intermetallic Ni6GaAl5 [Cmmm] | DFT (r2SCAN) | shear modulus: 78.6 GPa | Young's modulus: 206 GPa | Poisson ratio: 0.31 | density: 6.55 g/cm³ | hydrostatic bulk modulus: 177 GPa | universal anisotropy index: 2.1